First-principles data

## P42/mnm RuO2(110) on P42/mnm TiO2(110)
r2SCAN+rVV10 results
remark: this method failed a lab check: work of separation
work of separation: 2.42 J/m²

## film of PtIn2(111) on Ba2NF(0001)
r2SCAN+rVV10 results
remark: this method failed a lab check: work of separation
work of separation: 0.703 J/m²

## film of ThCl4(100) on Li2Se(111)
r2SCAN+rVV10 results
work of separation: 0.122 J/m²
shortest distance across: 2.55 Å
interface dipole: -0.0429 eV

## Pbca ZnSb(100) on Pnma Sb2S3(100), fit 2
r2SCAN+rVV10 results
work of separation: 0.247 J/m²
shortest distance across: 2.43 Å
interface dipole: 0.137 eV

## film of Na2PtO2(001) on YCrO3(001)
r2SCAN+rVV10 results
work of separation: 1.14 J/m²
shortest distance across: 2.24 Å
interface dipole: -2.34 eV

## film of NaCl(100) on Ba5Sb4(100)
r2SCAN+rVV10 results
work of separation: 0.356 J/m²
shortest distance across: 3.15 Å
interface dipole: -1.47 eV

## film of Si(100) on BiOBr(001)
r2SCAN+rVV10 results
work of separation: 0.278 J/m²
shortest distance across: 2.87 Å
interface dipole: 0.693 eV

## Fm-3m CoSi2(111) on P63/mmc Hf2S(10-10), fit 4
r2SCAN+rVV10 results
work of separation: 2.41 J/m²
shortest distance across: 2.21 Å
contact potential: 0.864 eV

## film of Mg2GeO4(110) on GaAs(110)
r2SCAN+rVV10 results
work of separation: 1.77 J/m²
shortest distance across: 1.86 Å
interface dipole: 0.567 eV

## film of monoclinic HfZrO4(102) [ferroelectric hafnia (210)] on CuAlS2(101)
r2SCAN+rVV10 results
work of separation: 1.36 J/m²
shortest distance across: 1.79 Å
interface dipole: -2.05 eV

## Pnma Nb2C(100) on Fm-3m Cu(100)
r2SCAN+rVV10 results
work of separation: 2.98 J/m²
shortest distance across: 2.57 Å
contact potential: -1.03 eV

## I4mm BaSrTi2O6(100) [perovskite (110)] on Cc Cu2SnS3(010)
r2SCAN+rVV10 results
work of separation: 0.863 J/m²
shortest distance across: 1.92 Å